At the PBEsol level, VTiSi (space group F-43m) shows a lowest optical phonon at the zone centre (negative if imaginary) of 176.3 cm⁻¹.
According to PBE, Al3PN2 (space group Cmc21) (-4.5% uniaxial strain along [001], other dimensions held) has a mean electron effective mass of 0.37 m_e.